Relaxed structures from a DFT study of these cases:
- an O vacancy with added S near the interface of orthorhombic Hf0.5Zr0.5O2(100) on amorphous SiO2
- an O vacancy near the interface of orthorhombic Hf0.5Zr0.5O2(100) on amorphous SiO2

They can include metastable forms and reference structures, such as a clean host or a free molecule. Learned potentials proposed many of the starting structures, and made any amorphous part.

A periodic cell (Hf25O173SSi37Zr25, charge -2), relaxed in r2SCAN:
261
Lattice="11.3069 0 0 0.0483 11.343 0 0 0 25.8547" pbc="T T T"
O 9.681 8.016 0.036
O 11.191 10.277 0.027
O 6.738 1.062 0.124
O 2.881 6.023 0.185
O 4.945 7.64 0.222
O 7.259 8.847 0.245
O 9.312 1.877 0.251
O 0.34 6.803 0.334
O 4.885 4.126 0.378
O 2.444 10.94 0.388
Zr 9.109 4.137 0.936
Zr 2.412 1.861 0.972
Hf 1.088 4.991 0.971
Hf 3.559 9.338 1.117
Zr 11.296 8.628 1.217
Hf 5.908 2.781 1.346
Zr 4.652 5.835 1.315
Zr 6.842 10.703 1.281
Hf 10.462 0.627 1.442
Hf 8.226 7.409 1.419
O 8.806 10.751 1.724
O 4.253 1.598 1.762
O 10.921 3.675 1.795
O 6.603 6.199 1.844
O 1.865 8.448 1.881
O 7.69 3.324 2.406
O 2.027 3.429 2.422
O 5.318 10.091 2.405
O 0.945 1.1 2.462
O 8.913 5.612 2.551
O 9.915 7.936 2.577
O 6.485 1.03 2.716
O 3.208 5.594 2.674
O 4.162 7.92 2.657
O 11.037 10.256 2.68
O 0.696 6.115 2.924
O 5.281 4.033 2.975
O 7.478 8.695 2.953
O 3.01 10.713 3.011
O 9.781 1.627 3.097
Zr 4.607 0.52 3.628
Zr 0.258 2.866 3.623
Zr 7.065 5.122 3.647
Zr 2.427 7.333 3.643
Zr 9.267 9.71 3.737
Hf 7.943 1.818 4.018
Hf 3.426 4.083 4.027
Hf 10.303 6.309 4.022
Hf 5.646 8.591 3.975
Hf 1.258 10.891 3.992
O 3.469 1.989 4.427
O 5.811 6.537 4.449
O 10.318 4.245 4.488
O 1.227 8.807 4.479
O 8.065 11.111 4.502
O 0.499 1.296 5.043
O 5.05 10.342 5.029
O 7.284 3.558 5.053
O 2.744 5.816 5.128
O 9.565 8.105 5.063
O 1.665 3.572 5.206
O 8.466 5.846 5.192
O 3.928 8.09 5.248
O 6.16 1.302 5.297
O 10.709 10.403 5.255
O 9.161 2.003 5.742
O 4.685 4.242 5.7
O 0.188 6.523 5.703
O 6.959 8.808 5.662
O 2.469 11.081 5.708
Zr 2.292 1.815 6.287
Zr 9.099 4.083 6.29
Zr 4.564 6.343 6.289
Zr 0.065 8.644 6.274
Zr 6.833 10.892 6.293
Hf 10.362 0.632 6.626
Hf 8.105 7.417 6.596
Hf 3.627 9.673 6.622
Hf 5.853 2.866 6.655
Hf 1.355 5.128 6.666
O 10.952 3.951 7.138
O 6.434 6.217 7.094
O 1.929 8.515 7.102
O 8.691 10.815 7.134
O 4.139 1.726 7.158
O 0.832 1.115 7.646
O 9.884 7.943 7.645
O 7.625 3.413 7.72
O 3.145 5.631 7.696
O 5.384 10.211 7.651
O 8.794 5.668 7.818
O 11.056 10.209 7.818
O 6.522 1.134 7.945
O 1.997 3.382 7.913
O 4.275 7.963 7.873
O 0.737 6.269 8.338
O 7.49 8.559 8.322
O 9.74 1.734 8.412
O 5.236 3.947 8.404
O 3.032 10.8 8.367
Zr 4.703 0.637 8.95
Zr 0.169 2.866 8.943
Zr 6.944 5.209 8.901
Zr 2.488 7.43 8.865
Zr 9.201 9.74 8.858
Hf 10.182 6.418 9.169
Hf 1.199 10.872 9.193
Hf 7.898 1.925 9.332
Hf 3.438 3.999 9.325
Hf 5.686 8.688 9.291
O 5.679 6.592 9.709
O 1.223 8.799 9.654
O 10.297 4.349 9.792
O 3.47 1.945 9.938
O 8.226 11.256 9.944
O 0.551 1.238 10.221
O 2.74 5.811 10.24
O 9.569 8.156 10.238
O 5.128 10.441 10.242
O 10.678 10.394 10.321
O 7.247 3.708 10.429
O 8.408 5.975 10.405
O 6.152 1.447 10.618
O 1.597 3.571 10.579
O 3.876 8.19 10.607
O 11.323 6.567 10.987
O 6.965 8.905 10.966
O 9.098 2.195 11.116
O 4.617 4.258 11.089
O 2.269 10.86 11.162
Zr 0.09 8.682 11.408
Zr 9.048 4.257 11.487
Zr 4.467 6.372 11.464
Hf 9.899 0.407 11.638
Zr 2.136 1.617 11.606
Hf 1.264 5.253 11.694
Zr 6.691 10.938 11.651
Hf 8.213 7.534 11.834
Hf 5.973 3.034 12.091
O 6.392 6.297 12.193
O 1.749 8.255 12.336
Hf 3.304 9.489 12.287
O 10.915 4.082 12.421
O 8.422 10.997 12.566
O 2.852 5.943 12.814
O 9.87 8.115 12.899
O 10.92 10.249 12.855
O 3.522 1.086 12.999
O 8.803 5.8 12.999
O 6.131 1.238 13.134
O 5.116 10.383 13.087
O 2.082 3.41 13.23
S 0.172 1.424 13.264
O 7.543 3.761 13.277
O 4.623 7.649 13.268
O 4.726 3.476 13.636
Si 6.123 7.161 13.613
O 7.285 8.233 13.558
Si 0.434 3.559 13.74
Si 4.815 0.512 13.779
O 0.796 5.372 13.973
Si 10.263 9.271 13.976
Si 7.887 5.123 14.168
O 2.7 9.824 14.199
Si 3.327 3.542 14.363
Si 2.258 6.038 14.36
O 6.555 5.963 14.67
O 0.222 8.783 14.839
O 9.146 9.621 15.102
O 3.116 4.938 15.165
O 2.311 7.385 15.208
Si 1.799 8.935 15.169
O 0.076 3.252 15.268
O 4.794 0.676 15.42
O 2.927 2.408 15.465
O 8.829 5.024 15.496
O 0.472 0.483 16.078
Si 11.231 1.99 16.28
Si 4.138 1.843 16.365
O 9.631 1.817 16.543
O 9.578 7.419 16.508
O 5.096 3.159 16.559
Si 9.221 9.009 16.612
O 1.738 9.58 16.683
Si 9.459 5.825 16.767
Si 0.563 10.594 17.148
O 10.842 5.104 17.229
O 7.523 3.135 17.333
O 7.79 9.179 17.422
O 10.423 9.835 17.353
O 0.615 2.664 17.59
Si 8.761 2.252 17.827
Si 6.056 3.604 17.774
O 3.686 1.424 17.876
O 8.586 5.631 18.094
O 6.066 5.178 18.194
Si 11.096 3.873 18.273
O 8.187 0.942 18.574
O 0.907 11.322 18.556
O 9.709 3.168 18.785
Si 7.08 8.965 18.889
Si 7.316 5.858 19.018
O 5.594 2.742 19.065
O 5.466 9.114 19.187
Si 4.257 1.875 19.344
O 7.295 7.432 19.317
O 0.652 4.373 19.507
O 1.337 6.949 19.758
Si 8.469 0.124 19.936
O 7.8 10.023 19.882
Si 0.325 10.968 20.013
O 4.686 0.551 20.138
O 0.518 9.383 20.131
O 10.082 11.295 20.145
O 3.311 2.709 20.386
O 7.487 5.117 20.437
O 3.091 8.837 20.44
Si 1.196 5.502 20.474
Si 1.572 8.298 20.63
Si 4.705 8.853 20.621
O 2.664 5.144 21.003
O 1.017 0.456 21.162
O 7.943 0.995 21.169
O 5.108 4.384 21.207
O 5.175 7.485 21.354
Si 3.599 3.929 21.456
Si 4.704 0.203 21.725
Si 6.602 4.665 21.71
O 0.194 5.613 21.735
O 5.125 9.985 21.708
O 1.129 8.011 22.164
O 7.255 3.318 22.288
O 3.282 0.431 22.39
Si 7.253 1.717 22.408
O 5.754 1.129 22.527
Si 1.712 0.678 22.588
O 6.506 5.824 22.836
Si 0.477 6.705 22.901
Si 5.453 7.06 22.903
O 3.425 3.667 23.046
O 1.419 2.168 23.147
O 8.106 1.405 23.749
O 4.085 6.689 23.655
O 10.412 6.865 23.717
O 6.151 8.263 23.747
O 1.24 10.945 23.685
O 1.629 6.24 23.904
Si 2.531 2.868 24.152
Si 2.848 6.975 24.708
O 3.316 1.734 24.966
O 2.676 8.507 25.172
Si 7.934 1.904 25.263
Si 10.19 6.478 25.298
Si 5.867 8.689 25.27
Si 1.143 11.115 25.279
O 1.885 3.609 25.485
O 10.689 4.829 25.514
O 7.444 3.409 25.608
O 5.193 10.112 25.647
O 0.593 1.244 25.781
O 8.636 5.924 25.798

A periodic cell (Hf25O173SSi37Zr25, charge -1, net moment 1 μB), relaxed in r2SCAN:
261
Lattice="11.3069 0 0 0.0483 11.343 0 0 0 25.8547" pbc="T T T"
O 9.677 8.024 0.033
O 11.187 10.288 0.031
O 6.737 1.077 0.12
O 2.878 6.032 0.189
O 4.94 7.659 0.23
O 9.309 1.887 0.253
O 0.33 6.803 0.345
O 7.255 8.855 0.251
O 4.887 4.138 0.379
O 2.442 10.943 0.388
Zr 9.108 4.14 0.933
Zr 2.417 1.861 0.966
Hf 1.088 4.992 0.953
Hf 3.556 9.334 1.098
Zr 11.294 8.635 1.21
Hf 5.912 2.791 1.336
Zr 4.65 5.847 1.309
Zr 6.835 10.717 1.266
Hf 10.459 0.63 1.433
Hf 8.226 7.422 1.414
O 8.798 10.752 1.724
O 4.256 1.609 1.765
O 10.912 3.692 1.806
O 6.599 6.211 1.85
O 1.861 8.459 1.886
O 7.688 3.333 2.403
O 2.021 3.433 2.426
O 5.324 10.098 2.402
O 0.938 1.105 2.462
O 8.899 5.623 2.57
O 9.915 7.941 2.574
O 6.486 1.039 2.714
O 3.209 5.599 2.67
O 4.158 7.93 2.663
O 11.033 10.259 2.684
O 0.7 6.123 2.934
O 5.286 4.044 2.977
O 7.483 8.687 2.964
O 3.013 10.73 3.016
O 9.782 1.633 3.096
Zr 4.608 0.526 3.621
Zr 0.258 2.87 3.618
Zr 7.062 5.129 3.647
Zr 2.422 7.339 3.633
Zr 9.27 9.712 3.736
Hf 7.946 1.824 4.01
Hf 3.427 4.09 4.019
Hf 10.305 6.314 4.02
Hf 5.649 8.601 3.969
Hf 1.258 10.899 3.987
O 3.478 1.994 4.429
O 10.316 4.245 4.493
O 5.821 6.539 4.452
O 1.234 8.809 4.486
O 8.072 11.111 4.502
O 0.499 1.3 5.039
O 7.289 3.563 5.042
O 5.052 10.35 5.025
O 2.746 5.822 5.12
O 9.563 8.107 5.061
O 1.671 3.571 5.208
O 8.467 5.839 5.209
O 6.165 1.306 5.295
O 3.943 8.088 5.261
O 10.712 10.4 5.261
O 9.155 2.013 5.744
O 4.681 4.258 5.698
O 0.177 6.529 5.711
O 6.954 8.82 5.666
O 2.46 11.088 5.712
Zr 2.297 1.822 6.292
Zr 9.106 4.085 6.298
Zr 4.561 6.353 6.294
Zr 0.075 8.649 6.28
Zr 6.835 10.907 6.293
Hf 10.366 0.642 6.626
Hf 5.854 2.879 6.65
Hf 8.111 7.436 6.592
Hf 3.635 9.688 6.622
Hf 1.364 5.141 6.663
O 4.137 1.735 7.139
O 10.944 3.969 7.139
O 6.42 6.24 7.099
O 1.932 8.52 7.1
O 8.681 10.822 7.138
O 0.83 1.147 7.633
O 9.889 7.959 7.637
O 5.396 10.228 7.646
O 7.62 3.437 7.706
O 3.14 5.67 7.68
O 8.769 5.697 7.828
O 11.057 10.23 7.816
O 6.512 1.163 7.938
O 2 3.404 7.895
O 4.27 7.984 7.878
O 0.744 6.256 8.346
O 7.501 8.557 8.324
O 9.742 1.74 8.404
O 5.239 3.956 8.402
O 3.037 10.803 8.36
Zr 6.935 5.224 8.915
Zr 2.497 7.438 8.886
Zr 9.222 9.746 8.871
Zr 4.703 0.653 8.968
Zr 0.187 2.877 8.956
Hf 10.19 6.425 9.172
Hf 1.212 10.877 9.214
Hf 7.905 1.924 9.325
Hf 5.691 8.703 9.297
Hf 3.44 3.981 9.362
O 1.195 8.777 9.62
O 5.688 6.606 9.7
O 10.271 4.348 9.778
O 3.473 1.961 9.892
O 8.217 11.256 9.914
O 0.526 1.251 10.199
O 2.76 5.824 10.244
O 9.577 8.156 10.228
O 5.125 10.454 10.245
O 10.68 10.39 10.324
O 7.276 3.709 10.399
O 8.406 5.971 10.399
O 1.558 3.611 10.534
O 6.156 1.455 10.608
O 3.889 8.197 10.595
O 11.319 6.558 10.988
O 6.97 8.907 10.963
O 9.093 2.194 11.119
O 4.656 4.285 11.078
O 2.218 10.774 11.121
Zr 0.117 8.687 11.418
Zr 9.06 4.26 11.487
Zr 4.468 6.396 11.484
Hf 9.935 0.42 11.648
Zr 2.102 1.596 11.672
Hf 1.269 5.257 11.708
Zr 6.701 10.938 11.66
Hf 8.217 7.537 11.838
Hf 5.956 3.023 12.093
O 6.401 6.308 12.182
O 1.783 8.221 12.308
Hf 3.298 9.529 12.306
O 10.917 4.091 12.419
O 8.439 10.995 12.543
O 2.878 5.911 12.825
O 9.882 8.114 12.884
O 10.944 10.242 12.864
O 3.478 0.896 13.02
O 8.808 5.782 12.988
O 6.099 1.216 13.117
O 5.176 10.321 13.106
O 2.07 3.395 13.243
S 0.122 1.445 13.306
O 7.539 3.753 13.253
O 4.632 7.627 13.283
O 4.696 3.415 13.615
Si 6.135 7.15 13.62
O 7.305 8.215 13.566
Si 4.819 0.447 13.796
Si 0.423 3.562 13.758
O 0.806 5.376 13.966
Si 10.278 9.259 13.979
Si 7.895 5.105 14.166
O 2.691 9.793 14.208
Si 3.311 3.509 14.373
Si 2.277 6.017 14.372
O 6.559 5.939 14.66
O 0.231 8.735 14.827
O 9.158 9.614 15.097
O 3.122 4.907 15.175
O 2.332 7.361 15.222
Si 1.799 8.903 15.187
O 0.12 3.272 15.302
O 4.811 0.64 15.43
O 2.93 2.361 15.46
O 8.842 5.01 15.484
O 0.483 0.482 16.093
Si 11.245 1.992 16.294
Si 4.144 1.81 16.368
O 9.64 1.827 16.536
O 5.093 3.135 16.548
O 9.574 7.411 16.497
Si 9.22 9.002 16.611
O 1.73 9.561 16.688
Si 9.459 5.817 16.765
O 10.838 5.099 17.238
Si 0.565 10.587 17.156
O 7.518 3.127 17.318
O 7.788 9.175 17.413
O 10.423 9.828 17.35
O 0.613 2.654 17.618
Si 8.759 2.249 17.818
Si 6.051 3.591 17.764
O 3.689 1.402 17.879
O 8.569 5.625 18.078
O 6.054 5.167 18.18
Si 11.087 3.869 18.285
O 8.185 0.935 18.56
O 0.917 11.301 18.566
O 9.695 3.167 18.786
Si 7.077 8.963 18.883
Si 7.301 5.853 19.004
O 5.59 2.735 19.058
O 5.464 9.124 19.189
Si 4.255 1.867 19.345
O 7.278 7.426 19.302
O 0.639 4.373 19.519
O 1.332 6.952 19.765
Si 8.467 0.123 19.925
O 7.807 10.016 19.874
Si 0.32 10.965 20.02
O 4.689 0.551 20.149
O 10.081 11.308 20.141
O 0.5 9.381 20.162
O 3.306 2.706 20.381
O 7.477 5.116 20.426
O 3.085 8.846 20.437
Si 1.188 5.504 20.477
Si 1.571 8.3 20.636
Si 4.699 8.86 20.619
O 2.655 5.143 21.011
O 1.016 0.46 21.163
O 7.933 0.992 21.159
O 5.102 4.382 21.201
Si 3.594 3.926 21.448
O 5.164 7.488 21.352
Si 4.705 0.203 21.734
Si 6.597 4.664 21.7
O 0.187 5.615 21.741
O 5.116 9.982 21.718
O 1.15 8.005 22.178
O 7.25 3.318 22.284
O 3.284 0.442 22.403
Si 7.252 1.717 22.399
O 5.757 1.123 22.542
Si 1.712 0.68 22.585
O 6.497 5.82 22.83
Si 0.476 6.705 22.901
Si 5.449 7.059 22.895
O 3.425 3.665 23.044
O 1.414 2.165 23.158
O 8.113 1.412 23.743
O 4.082 6.697 23.66
O 10.41 6.872 23.721
O 6.154 8.256 23.749
O 1.24 10.945 23.686
O 1.616 6.232 23.92
Si 2.531 2.87 24.146
Si 2.841 6.976 24.701
O 3.317 1.743 24.975
O 2.666 8.507 25.178
Si 7.936 1.914 25.251
Si 10.187 6.483 25.295
Si 5.868 8.695 25.263
Si 1.142 11.121 25.274
O 1.884 3.61 25.487
O 10.685 4.83 25.511
O 7.447 3.418 25.606
O 5.197 10.122 25.64
O 0.593 1.249 25.785
O 8.637 5.928 25.812

A periodic cell (Hf25O173SSi37Zr25, charge +2), relaxed in r2SCAN:
261
Lattice="11.3069 0 0 0.0483 11.343 0 0 0 25.8547" pbc="T T T"
O 11.178 10.263 0.011
O 6.731 1.035 0.149
O 2.849 5.999 0.165
O 4.927 7.646 0.208
O 7.247 8.812 0.244
O 9.301 1.837 0.255
O 0.31 6.742 0.322
O 4.865 4.071 0.405
O 2.436 10.906 0.364
Zr 2.436 1.813 0.923
Zr 9.114 4.075 0.91
Hf 1.077 4.936 0.913
Hf 3.543 9.285 1.048
Zr 11.296 8.588 1.149
Zr 4.646 5.823 1.243
Hf 5.92 2.736 1.343
Zr 6.839 10.665 1.255
Hf 10.47 0.582 1.411
Hf 8.23 7.369 1.38
O 8.806 10.699 1.735
O 4.265 1.544 1.768
O 10.918 3.637 1.809
O 6.593 6.158 1.843
O 1.853 8.409 1.881
O 7.709 3.273 2.415
O 2.043 3.377 2.434
O 5.343 10.049 2.408
O 0.948 1.053 2.454
O 9.931 7.886 2.538
O 8.906 5.567 2.564
O 4.171 7.887 2.635
O 6.503 0.98 2.745
O 3.261 5.548 2.655
O 11.05 10.199 2.668
O 0.726 6.062 2.927
O 5.318 3.949 3.017
O 7.504 8.629 2.964
O 3.024 10.675 3.005
O 9.8 1.572 3.108
Zr 4.611 0.462 3.591
Zr 0.281 2.809 3.588
Zr 7.074 5.062 3.612
Zr 2.435 7.282 3.579
Zr 9.284 9.656 3.689
Hf 5.662 8.545 3.928
Hf 7.97 1.765 4.002
Hf 3.45 4.029 3.983
Hf 10.322 6.257 3.975
Hf 1.268 10.846 3.953
O 3.509 1.934 4.454
O 10.347 4.191 4.508
O 5.847 6.484 4.454
O 1.26 8.755 4.485
O 8.117 11.054 4.542
O 0.523 1.238 5.039
O 9.594 8.046 5.034
O 5.089 10.292 5.025
O 7.323 3.506 5.059
O 2.775 5.76 5.097
O 1.692 3.507 5.214
O 8.484 5.782 5.199
O 3.959 8.029 5.231
O 6.204 1.243 5.347
O 10.719 10.343 5.266
O 4.71 4.194 5.71
O 0.197 6.473 5.705
O 6.982 8.768 5.668
O 2.495 11.035 5.689
O 9.186 1.962 5.774
Zr 2.335 1.752 6.249
Zr 4.608 6.29 6.231
Zr 0.104 8.582 6.229
Zr 9.131 4.036 6.256
Zr 6.877 10.836 6.276
Hf 8.15 7.378 6.54
Hf 10.388 0.576 6.599
Hf 5.896 2.829 6.637
Hf 1.402 5.089 6.609
Hf 3.686 9.63 6.558
O 6.46 6.18 7.101
O 1.964 8.494 7.1
O 4.166 1.714 7.193
O 10.961 3.941 7.178
O 8.689 10.803 7.234
O 0.846 1.085 7.62
O 3.18 5.607 7.647
O 9.91 7.923 7.62
O 7.663 3.386 7.736
O 5.432 10.172 7.665
O 8.819 5.636 7.829
O 4.328 7.928 7.836
O 11.078 10.163 7.819
O 2.017 3.351 7.889
O 6.535 1.108 8.027
O 0.795 6.231 8.331
O 7.541 8.487 8.308
O 3.089 10.768 8.288
O 5.309 3.92 8.415
O 9.77 1.71 8.477
Zr 2.552 7.394 8.81
Zr 0.205 2.84 8.894
Zr 6.976 5.195 8.884
Zr 9.258 9.663 8.872
Zr 4.709 0.587 8.956
Hf 10.246 6.363 9.12
Hf 1.268 10.788 9.119
Hf 5.745 8.646 9.239
Hf 3.502 3.936 9.261
Hf 7.909 1.939 9.351
O 1.306 8.757 9.643
O 5.722 6.573 9.705
O 3.552 1.941 9.921
O 10.468 4.356 9.907
O 0.551 1.159 10.154
O 2.776 5.736 10.172
O 9.638 8.051 10.173
O 8.393 11.308 10.175
O 10.739 10.258 10.336
O 5.293 10.412 10.299
O 7.293 3.696 10.446
O 8.454 5.916 10.396
O 1.658 3.401 10.544
O 3.923 8.145 10.543
O 6.206 1.412 10.665
O 7.169 9.001 10.851
O 2.689 10.881 10.885
O 0.096 6.553 11.01
O 4.637 4.268 11.065
O 9.162 2.268 11.167
Hf 10.137 0.537 11.443
Zr 0.171 8.582 11.393
Zr 9.082 4.3 11.545
Hf 1.302 5.092 11.522
Zr 4.453 6.352 11.454
Zr 2.185 1.42 11.569
Zr 6.77 10.941 11.62
Hf 8.258 7.55 11.757
Hf 5.964 3.067 12.133
O 6.394 6.413 12.146
Hf 3.463 9.53 12.242
O 1.821 8.452 12.318
O 0.716 11.225 12.319
O 10.956 4.174 12.571
O 2.622 6.087 12.728
O 9.841 8.433 12.768
O 3.708 1.308 12.884
O 9.177 10.85 12.891
O 8.852 5.916 13.015
O 5.193 10.501 13.081
O 6.302 1.286 13.182
O 7.531 3.908 13.234
O 4.595 7.724 13.21
S 0.332 1.189 13.321
O 1.965 3.698 13.373
O 7.255 8.42 13.388
Si 6.132 7.308 13.548
O 4.714 3.696 13.612
Si 4.904 0.641 13.783
Si 9.789 9.661 13.877
Si 0.438 4.09 13.984
O 2.716 10.136 14.033
Si 7.886 5.25 14.177
Si 2.172 6.327 14.33
O 0.057 9.613 14.323
Si 3.339 3.839 14.4
O 0.67 5.628 14.424
O 6.589 6.159 14.629
O 11.137 3.014 14.946
O 2.022 7.772 14.929
Si 1.596 9.351 14.883
O 3.187 5.315 15.085
O 8.878 9.599 15.189
O 4.757 0.877 15.386
O 2.934 2.689 15.466
O 8.784 5.074 15.504
O 0.223 0.537 16.054
Si 11.026 2.033 16.249
Si 4.117 2.039 16.37
O 9.449 1.953 16.539
O 9.593 7.449 16.454
O 1.534 9.728 16.464
O 5.089 3.337 16.578
Si 9.103 8.986 16.678
Si 9.409 5.879 16.796
Si 0.398 10.662 17.123
O 10.781 5.121 17.194
O 10.3 9.857 17.348
O 0.552 2.773 17.405
O 7.483 3.309 17.446
O 7.7 9.075 17.502
O 3.636 1.555 17.84
Si 8.672 2.352 17.899
Si 6.002 3.749 17.855
O 8.542 5.762 18.125
Si 11.078 3.913 18.252
O 6.019 5.315 18.291
O 0.77 0.011 18.517
O 8.103 1.018 18.585
O 9.724 3.196 18.815
Si 7.007 8.957 18.987
O 5.527 2.821 19.082
Si 7.304 5.926 19.122
O 5.385 9.058 19.19
Si 4.204 1.929 19.341
O 0.727 4.367 19.424
O 7.308 7.474 19.535
O 1.283 6.953 19.722
Si 8.397 0.176 19.935
O 7.675 10.107 19.899
Si 0.251 10.973 19.985
O 4.639 0.58 20.089
O 0.45 9.389 20.084
O 10.008 11.293 20.09
O 3.26 2.739 20.397
Si 1.201 5.501 20.433
O 3.005 8.85 20.444
O 7.5 5.069 20.472
Si 1.491 8.299 20.602
Si 4.613 8.839 20.622
O 2.668 5.192 20.997
O 0.947 0.456 21.135
O 7.944 1.076 21.169
O 5.099 4.384 21.238
O 5.074 7.473 21.361
Si 3.579 3.958 21.455
Si 4.662 0.212 21.675
Si 6.593 4.659 21.747
O 0.176 5.561 21.684
O 5.059 9.989 21.677
O 1.034 7.992 22.134
O 3.241 0.458 22.345
Si 7.213 1.723 22.418
O 7.216 3.328 22.388
Si 1.671 0.669 22.545
O 5.72 1.118 22.495
O 6.49 5.846 22.844
Si 0.424 6.659 22.846
Si 5.415 7.057 22.887
O 3.381 3.684 23.045
O 1.379 2.143 23.151
O 4.067 6.673 23.679
O 10.363 6.778 23.686
O 6.118 8.273 23.721
O 1.228 10.922 23.654
O 8.064 1.352 23.755
O 1.578 6.222 23.876
Si 2.509 2.842 24.116
Si 2.797 6.942 24.67
O 3.309 1.714 24.946
O 2.619 8.47 25.178
Si 5.862 8.681 25.239
Si 1.136 11.091 25.238
Si 7.922 1.864 25.253
Si 10.169 6.419 25.261
O 1.877 3.565 25.481
O 10.674 4.763 25.497
O 7.434 3.368 25.627
O 5.195 10.102 25.649
O 0.594 1.214 25.78
O 8.63 5.869 25.809
O 9.667 7.971 25.851
